DFT results

formula, space group, case, functional, remark, result, observed
Ni4Cu3Zn, I4/mmm, -, GGA-PBEsol, -, shear modulus (Hill average) 59.19 GPa; Young's modulus (Hill average) 161.0 GPa; elastic constant C11 341.2 GPa; elastic constant C12 51.67 GPa; elastic constant C13 183.2 GPa; elastic constant C33 210.8 GPa, -
Zn2SiO4, R-3, -, GGA-PBEsol, -, mean electronic relative permittivity 3.209; long-wavelength refractive index (mean over directions) 1.791; birefringence (extraordinary less ordinary index) 0.033, "refractive index = 1.691 (willemite, at 589 nm), size of the birefringence = 0.03 (willemite, at 589 nm)"
HfNi2Si3, "C2/m, #12", "Hf_i[0], 48-atom supercell", vdW-DF3-opt2, -, density of states within about 0.4 eV of the Fermi level 0.427 states/eV per atom, -
Cu5Sn, "F-43m, #216", "Zn_Sn, 1 in every 4 substituted", DFT-LDA, -, density of states within about 0.4 eV of the Fermi level 0.378 states/eV per atom, -
ordered Hf2.5Zr0.5ZnO, "Amm2, #38", -, GGA-PBEsol, -, density of states within about 0.4 eV of the Fermi level 0.627 states/eV per atom; shear modulus (Hill average) 83.90 GPa; Young's modulus (Hill average) 213.7 GPa; highest zone-centre vibration of the computed cell 458.9 cm⁻¹; energy of mixing from Zr3ZnO and Hf3ZnO in the Cmcm structure 0.218 meV/atom; Poisson's ratio (Hill average) 0.273, -
Ti4Ru2NiPtBi4, "I-4, #82", -, DFT-LDA, -, electron effective mass 1.07 electron masses, -
Sc4In3N7, "Imm2, #44", "O_N (site 3 of 7), 1 in every 14 substituted", r²SCAN+D3(BJ), -, substitution energy -2.3 eV, -
FeNbF6, "Fm-3m, #225", -, r²SCAN+rVV10, -, largest spin moment on one atom 3.696 μB, -
Ta5WTiC7, "R3m, #160", "Nb_Ta (site 5 of 5), 20% Nb doping", GGA-PBEsol, -, density of states within about 0.4 eV of the Fermi level 0.332 states/eV per atom, -
Cs2SnHgBr6, "R-3, #148", "(10-10) surface plane, 9.2 Å thick film", HSE, "doubtful: the cells may differ in a second way, such as a distortion that only some of them made, so their differences needn't come from the stated change", theoretical smallest direct gap 3.146 eV, -
Sc2Nb3Ge3, Amm2, "Sb substituting for Ge (site 2 of 4), 1 in 12", rev-vdW-DF2, doubtful: it includes the strain energy of another functional's geometry, substitution energy 0.5 eV, -
ScAgGa, "P63/mmc, #194", -, HSE, -, density of states within about 0.2 eV of the Fermi level 0.468 states/eV per atom, -
ordered TaW0.5Mo0.5Se4, "P-6m2, #187", "Sb_Se (site 2 of 4), 1 in every 32 substituted", rMS-RPBEl, -, density of states within about 0.4 eV of the Fermi level 0.454 states/eV per atom, -
La5NS4, "R-3m, #166", "(010) surface plane, 7.9 Å thick film", HISS, -, work function 2.1 eV, -
Pt5Cu, P4/mmm, "(110) surface, 7.8 Å film", r²SCAN, -, surface energy 2.0 J/m², -
Sc4ZrAg3, P4/mmm, "neutral Zr vacancy, 32-atom cell, from the pure elements", r²SCAN, -, formation energy 2.7 eV, -
Ba2MnB2O6, "C2/m, #12", "(100) surface plane, 12.5 Å thick film", HSE, not the ground state, electron affinity 0.7 eV, -
Li2CdSiSe4, "I-42m, #121", -, HSE, -, bulk modulus 38 GPa, -
Hg2Zn5Se2Te5, "P1, #1", "Al_Hg (next to 4 Te), 1 in every 4 substituted", r²SCAN, -, substitution energy 0.2 eV, -
BaCa2Mg2In2, "R-3m, #166", "Ge_In, 1 in every 8 substituted", GGA-PBEsol, -, density of states within about 0.4 eV of the Fermi level 0.600 states/eV per atom, -
CsNaTe, "P4/nmm, #129", "(100) surface plane, 7.9 Å thick film", HSE, -, theoretical band gap 2.3 eV, -
Sc8C3NS3, "R-3m, #166", "v_C[0], 30-atom supercell", r²SCAN+D3(BJ), -, density of states within about 0.4 eV of the Fermi level 0.376 states/eV per atom, -
W9Tl2Si16, "P1, #1", near configuration, HSE, doubtful: it includes the strain energy of another functional's geometry, interaction energy of the pair (negative for attraction) -0.432 eV, -
θ-TaN, -, "Nb_Ta, 25% Nb doping", vdW-DF, -, density of states within about 0.4 eV of the Fermi level 0.079 states/eV per atom, -